* nickel manganese selenide NiMnSe2 (P-3m1, #164): r²SCAN saturation magnetization 0.49 T